the reaction Rh(EtCp)(cod)* + H* → Rh(cod)* + EtCpH* on Rh(211) (EtCpH: 1-ethylcyclopentadiene, cod: 1,5-cyclooctadiene) was studied in harmonic transition-state theory on rev-vdW-DF2 (remark: this method missed its lab check on barriers; the barrier may be far too high, as the path may not begin at the reactant's lowest pose; only an estimate, as no saddle converged), where its log10 of the site-normalized forward rate constant in s⁻¹ at unit coverages, 200 °C equals -0.5, its log10 of the site-normalized forward rate constant in s⁻¹ at unit coverages, 300 °C equals 2.2, its log10 of the site-normalized forward rate constant in s⁻¹ at unit coverages, 400 °C equals 4.0 and its log10(k_rev/s⁻¹) at 300 °C, per site at unit coverages equals -9.1.
Within harmonic transition-state theory on RPBE//rev-vdW-DF2, the reaction ScCl3* → ScCl2* + Cl* on Al/Sc-terminated Al3Sc(111) is found to have a log10(k_1/s⁻¹), forward step, T = 200 °C of 5.2, a log10(k_1/s⁻¹), forward step, T = 300 °C of 6.5, a log10(k_1/s⁻¹), forward step, T = 400 °C of 7.5, a log10(k_rev/s⁻¹) at 300 °C, per site at unit coverages of 12.2 and a log10 γ at 300 °C, γ = reaction probability per gas-surface collision of 0.0.
IrH(CO)₂(a) → Ir(CO)₂(a) + H(a) on the Ir(111) facet was studied in harmonic transition-state theory on optB88-vdW//rev-vdW-DF2 (remark: the same calculation in rev-vdW-DF2 missed its lab check on barriers), where its log10(k_1/s⁻¹), forward step, T = 200 °C equals 10.7, its log10(k_1/s⁻¹), forward step, T = 300 °C equals 11.0, its log10(k_1/s⁻¹), forward step, T = 400 °C equals 11.2 and its log10(k_rev/s⁻¹) at 300 °C, per site at unit coverages equals 10.8.
splitting of Co(CH₂CHCH₂)(CO)₃* into Co(CO)₃* + CH₂CHCH₂* on the mixed aluminum/cobalt-terminated CoAl(110) surface was studied in harmonic transition-state theory on optB88-vdW//rev-vdW-DF2 (remark: the same calculation in rev-vdW-DF2 missed its lab check on barriers; the program warned about an electronic state), where its log10(k_1/s⁻¹), forward step, T = 200 °C equals 9.1, its log10(k_1/s⁻¹), forward step, T = 300 °C equals 9.9, its log10(k_1/s⁻¹), forward step, T = 400 °C equals 10.5, its log10(k_rev/s⁻¹) at 300 °C, per site at unit coverages equals -15.9 and its log10 γ at 300 °C, γ = reaction probability per gas-surface collision equals -3.1.
Within harmonic transition-state theory on r²SCAN+rVV10//rev-vdW-DF2, CCCCC* → CCC* + C2* on Si-terminated NbSi₂(101̄2) (remark: the same calculation in rev-vdW-DF2 missed its lab check on barriers; the surface itself rearranges) is found to have a log10(k_1/s⁻¹), forward step, T = 200 °C of 1.9, a log10(k_1/s⁻¹), forward step, T = 300 °C of 3.9, a log10(k_1/s⁻¹), forward step, T = 400 °C of 5.3 and a log10(k_rev/s⁻¹) at 300 °C, per site at unit coverages of -0.6.
CH₃CH(a) → CH₃C(a) + H(a) on the Mo(321) facet was studied in harmonic transition-state theory on RPBE//rev-vdW-DF2, where its log10(k_1/s⁻¹), forward step, T = 200 °C equals 9.4, its log10(k_1/s⁻¹), forward step, T = 300 °C equals 10.0, its log10(k_1/s⁻¹), forward step, T = 400 °C equals 10.5 and its log10(k_rev/s⁻¹) at 300 °C, per site at unit coverages equals 3.2.
Within harmonic transition-state theory on rev-vdW-DF2, the elementary step CCHCCO* + * → CCHC* + CO* on Ru(101̄5) (remark: this method missed its lab check on barriers) is found to have a log10(k_1/s⁻¹), forward step, T = 200 °C of 9.4, a log10(k_1/s⁻¹), forward step, T = 300 °C of 10.2, a log10(k_1/s⁻¹), forward step, T = 400 °C of 10.7 and a log10(k_rev/s⁻¹) at 300 °C, per site at unit coverages of 3.6.
Within harmonic transition-state theory on optB88-vdW//rev-vdW-DF2, the Langmuir–Hinshelwood step CuCl(ad) + Al(CH₃CH(CH₂)CH₃)2(ad) → Cu(ad) + Al(CH₃CH(CH₂)CH₃)2Cl(ad) on Al-terminated θ-CuAl₂(001) (remark: the same calculation in rev-vdW-DF2 missed its lab check on barriers; the saddle has no imaginary mode on a rigid slab; the surface itself rearranges) is found to have a log10 of the site-normalized forward rate constant in s⁻¹ at unit coverages, 200 °C of 6.6, a log10 of the site-normalized forward rate constant in s⁻¹ at unit coverages, 300 °C of 7.5 and a log10 of the site-normalized forward rate constant in s⁻¹ at unit coverages, 400 °C of 8.1.
WOCl₂(ads) → WCl₂(ads) + O(ads) on Si-terminated tetragonal WSi₂(112) was studied in harmonic transition-state theory on optB88-vdW//rev-vdW-DF2 (remark: the same calculation in rev-vdW-DF2 missed its lab check on barriers), where its log10(k_1/s⁻¹), forward step, T = 200 °C equals 6.4, its log10(k_1/s⁻¹), forward step, T = 300 °C equals 7.5 and its log10(k_1/s⁻¹), forward step, T = 400 °C equals 8.3.
the reaction Rh(CH3C(CH2)CH3)Cl2* → RhCl2* + CH3C(CH2)CH3* on Al/Rh-terminated RhAl(110) was studied in harmonic transition-state theory on optB88-vdW//rev-vdW-DF2 (remark: the same calculation in rev-vdW-DF2 missed its lab check on barriers; no saddle, as the path falls straight to the products), where its log10(k_1/s⁻¹), forward step, T = 200 °C equals 9.3, its log10(k_1/s⁻¹), forward step, T = 300 °C equals 9.9, its log10(k_1/s⁻¹), forward step, T = 400 °C equals 10.4 and its log10(k_rev/s⁻¹) at 300 °C, per site at unit coverages equals 9.1.
Within harmonic transition-state theory on r²SCAN+rVV10//rev-vdW-DF2, the conversion of surface-bound SiI₃OC(CH₃)(CHC(CH₃)(O)) to surface-bound SiI₂OC(CH₃)(CHC(CH₃)(O)) plus one I adatom on the silicon-terminated (011) face of IrSi (b the shortest axis, c the longest) (remark: the same calculation in rev-vdW-DF2 missed its lab check on barriers; a lower, chelated state may have been missed; the barrier may be too low, as DFT didn't follow the whole path) is found to have a log10(k_1/s⁻¹), forward step, T = 200 °C of 7.6, a log10(k_1/s⁻¹), forward step, T = 300 °C of 8.6 and a log10(k_1/s⁻¹), forward step, T = 400 °C of 9.3.
Within harmonic transition-state theory on optB88-vdW//rev-vdW-DF2, the surface reaction AlH(N(CH₃)₃)(ads) → Al(N(CH₃)₃)(ads) + H(ads) on W(110) (remark: the same calculation in rev-vdW-DF2 missed its lab check on barriers) is found to have a log10(k_1/s⁻¹), forward step, T = 200 °C of 12.4, a log10(k_1/s⁻¹), forward step, T = 300 °C of 12.5, a log10(k_1/s⁻¹), forward step, T = 400 °C of 12.7 and a log10(k_rev/s⁻¹) at 300 °C, per site at unit coverages of 11.2.